Compound	Symmetry	System	Theory	Remark	Result
Cu	Fm-3m	Na migration by the vacancy mechanism, on Cu's site, paired with a vacancy of Cu	DFT (r2SCAN)	not checked against measurements	migration barrier (in all three dimensions) 0.80 eV; top of the highest hop in which the guest moves (above the lowest guest-vacancy pair) 0.09 eV; solute-vacancy binding energy (positive if they attract) 0.35 eV
AlN(10-10) with 1 ML NH2 atop surface Al and 1 ML H atop surface N (one per site)	-	band of the less bonded N-H stretch of hydrogen-bonded NH2 bonded to Al (one mode per cell) at the reacting site after the step N-H* + SiMe3(NMe2) → N-SiMe3* + HNMe2, A_cell = 0.9 nm²	rev-vdW-DF2	not checked against measurements; the product may have lower forms	infrared intensity (per cell, field normal to the surface) 6.5 km/mol
gold	#225	tensile axis ∥ [100], all other σ_ij = 0	DFT (r2SCAN)	-	strain energy (at 1% tensile strain) 0.2 meV/atom; strain energy (at 2.5% tensile strain) 1.0 meV/atom; strain energy (at 5% tensile strain) 4.8 meV/atom; strain energy (at 7.5% tensile strain) 12.1 meV/atom
ruthenium metal	#194	C–C interstitial–interstitial complex, supercell: 96 sites, separation: 4.28 Å, shared host neighbors: none, Ru neighbors of each C: 6	PBEsol on rescaled r2SCAN geometries	not checked against measurements; may not be converged with the cell's size; may not be converged with the k-mesh	binding energy (positive if they attract) 0.027 eV
HfO2(-111) (monoclinic, hydroxylated, 2.3 terminal OH nm⁻² + 2.3 bridging OH nm⁻²)	-	F atom (bonded to C; one of 6 alike) of intact adsorbed octafluorocyclobutane, surface concentration Γ = 0.76 nm⁻²	PBEsol ΔSCF on r2SCAN+rVV10 geometries	not checked against measurements	core-level F 1s binding-energy shift (relative to F bonded to C in gaseous C4F8) -0.48 eV
a-In-Zn-O (cation ratio In:Zn = 1:2)	-	In atom (bonded to 5 O and 1 H; to 6 O without the defect; 2.16 Å from the defect) at an O vacancy holding one H (charge +1; as H on metal; the missing O was bonded to 2 In and 2 Zn; nearest metals Zn at 1.9 Å, In at 2.1 Å, In at 2.3 Å, Zn at 2.9 Å and Zn at 3.5 Å)	LAK on r2SCAN geometries	such values missed their lab check, which had only other elements; a learned potential made the glass	quadrupole coupling C_Q of ¹¹⁵In 101 MHz
a free-standing (111) film of 5 cation layers cut from cubic P-43m ZrO2	-	with 2 × (O replaced by 2 F) on each face per 45 Å² cell	one-shot HSE06 on r2SCAN+rVV10 orbitals and geometries	not checked against measurements	energy of the crystal that it was cut from relative to the bulk monoclinic (P21/c) phase 126.6 meV per cation
bare α-Al2O3(0001)	-	C atom (in C3H9Si; bonded to 3 H and Si; C-Si 1.90 Å) of the adsorbed product of the step SiMe3Cl → SiMe3* + Cl*, coverage 0.73 per nm²	r2SCAN on r2SCAN+rVV10 geometries	the product may have lower forms	Bader charge of C (ground state) -0.76 e; Bader charge of C (with the core hole, counting its charge) -1.42 e; adsorbate's gain of Bader electrons with the core hole (which overstates the charge transfer) 0.12
a-Ga-Zn-O (cation ratio Ga:Zn = 1:5)	-	Ga atom (bonded to 4 O; 3.81 Å from the defect) at interstitial H (charge -1; as a hydroxyl; nearest metals Zn at 2.5 Å, Zn at 2.5 Å, Zn at 2.6 Å, Zn at 2.6 Å and Zn at 3.1 Å)	DFT (r2SCAN)	not checked against measurements; a learned potential made the glass; metals trap two of the electrons, and in HSE06 such forms are almost never as stable as charge +1; includes a lasting rearrangement of the glass; without the cell's charged background, about 0.2 eV higher per unit of positive charge; with the core hole its sign may differ	initial-state Ga 1s binding-energy shift (relative to its element's mean in the defect-free film) 0.21 eV; initial-state Ga 1s binding-energy shift (relative to the same atom without the defect) 0.22 eV
clean, 2×1-reconstructed (001) face of silicon	-	band of the antisymmetric Ge-H stretch of GeH2 bonded to Ge and Si (one mode per cell) at the reacting site after the step Ge2H6(g) → Ge2H5* + H* (at neighbouring atoms of two dimers in one row (bare Si and bare Si)), A_cell = 2.4 nm²	r2SCAN+rVV10	the product may have lower forms	harmonic wavenumber 2147 cm-1; anharmonic wavenumber (Morse estimate) 2069 cm-1; harmonic wavenumber with D in place of H 1530 cm-1
clean (001) surface of C54-TiSi2	-	MoO2Cl2 adsorbed, slab cell with a surface area of 1.57 nm²	transition-state theory on rev-vdW-DF2//r2SCAN+rVV10	not checked against measurements; the slab has a lower form	Arrhenius activation energy of molecular desorption (250 °C) 5.10 eV; log10 of the rate constant of molecular desorption in s⁻¹ (150 °C) -41.7; log10 of the rate constant of molecular desorption in s⁻¹ (250 °C) -30.1; log10 of the rate constant of molecular desorption in s⁻¹ (350 °C) -22.2; log10 of the rate constant of molecular desorption in s⁻¹ (450 °C) -16.6
gaseous MoCp(allyl)(CO)⁻	-	doublet, anion of: (allyl)(carbonyl)(cyclopentadienyl)molybdenum	ωB97X-D3(BJ)	-	Hirshfeld spin population on the allyl ligand 0.06; Hirshfeld spin population on the carbonyl ligand 0.06
CH3C(CH)NCCH3* → CH3C(CH)N* + CH3C* on Si-terminated CoSi2(111)	-	-	rev-vdW-DF2	this method missed its lab check	activation barrier from the adsorbed reactant 0.94 eV
wurtzite CdSe	P63mc	interstitial Na	r2SCAN+rVV10 with HSE06 band edges + a hydrogenic model with r2SCAN's band mass	a lower state may be missing; spin-orbit coupling matters here, and is left out	transition level above valence band (+1/0) 1.57 eV; transition level below conduction band (+1/0) 0.02 eV
non-crystalline In–Ga–Zn oxide with [In]:[Ga]:[Zn] = 1:1:2	-	Ga atom (bonded to 4 O; 3.88 Å from the defect) at an O vacancy holding two H (charge 0; as two H on metals; the missing O was bonded to 2 In and 2 Zn; nearest metals Zn at 1.8 Å, In at 2.2 Å, In at 2.4 Å, Zn at 3.0 Å and Ga at 3.4 Å)	HSE06 on r2SCAN geometries	such values missed their lab check; a learned potential made the glass	quadrupole coupling C_Q of ⁷¹Ga 22.0 MHz
β-Ga2O3	C2/m	Cu on Ga's site, octahedral Ga site, neutral, 2 unpaired electrons, 1e20 defects/cm³	PBEsol (partly with r2SCAN force constants) + T-matrix and Boltzmann transport	the same calculation in r2SCAN missed its lab check; leaves out scattering by the defect's spin or reorientation; the longest shear waves are probably too slow	mean phonon-defect scattering rate from the force-constant change alone (1 THz) 0.085 ns⁻¹
hydroxylated MgO(111), with 13.1 bridging OH per nm²	-	Cl atom (bonded to Si; accepting 2 H bonds from O; one of 2 alike) of intact adsorbed SiCl4, coverage 1.09 per nm²	r2SCAN+rVV10	a bond of the surface opens	bond length Cl-Si 2.29 Å; shortest hydrogen-bond length from H to its acceptor (accepted from O) 2.26 Å; height above the adsorbate-free surface's top heavy atom 2.8 Å
gaseous InMe(AsH3)	-	name: (arsine)(methyl)indium	ωB97M-V without VV10//ωB97X-D3(BJ)	not checked against measurements	mean static electronic polarizability 15.5 Å³
isolated Si⁰–Ba⁰ atom pair	-	lowest-lying state found, unrestricted orbitals	scalar-relativistic MP2	unlike r2SCAN's	net number of unpaired spins (0.6 Å apart) 4; net number of unpaired spins (2.4 Å apart) 0.00
wz-GaN:Sr,Ge with 8.33% Sr and 8.33% Ge as percentages of all cation sites	-	fully relaxed, single Ga40Sr4Ge4N48 SQS, single domain	DFT-PBEsol	not checked against measurements	piezoelectric constant e33 0.89 C/m²; piezoelectric constant e31 -0.28 C/m²; piezoelectric constant e15 -0.33 C/m²; piezoelectric constant e31,f of a clamped film -0.55 C/m²
clean TiN(100) surface	-	reaction InCp → In* + C5H5* (InCp = (cyclopentadienyl)indium), slab cell with a surface area of 1.16 nm²	rev-vdW-DF2//r2SCAN+rVV10	r2SCAN+rVV10 missed its lab check on barriers; a lower path may exist; its electronic state is in doubt	activation barrier (from the adsorbed state) 0.44 eV
ferroelectric LN	-	point defect Ga_{Li}, Δμ_i = 0 for all elements, relative to the elemental phases	hybrid DFT (HSE06)	not checked against measurements	formation energy with Fermi level in mid gap -0.35 eV; most stable charge with Fermi level in mid gap 2 e; formation energy with Fermi level at valence band top (charge +2) -5.58 eV; formation energy with Fermi level at valence band top (charge +1) -0.99 eV
gaseous bis(ethylcyclopentadienyl)magnesium (Mg(EtCp)2)	-	C atom (bonded to 3 H and C; one of 2 alike), isolated-molecule calculation	r2SCAN+rVV10	-	bond length C-H 1.09 Å; bond length C-C 1.53 Å
RhF4* on Rh(111)	-	-	detailed balance with unit sticking on RPBE//rev-vdW-DF2	the same calculation in rev-vdW-DF2 missed its lab check on binding energies	log10 of the desorption rate constant in s⁻¹ (200 °C) -8.1; log10 of the desorption rate constant in s⁻¹ (300 °C) -3.7; log10 of the desorption rate constant in s⁻¹ (400 °C) -0.6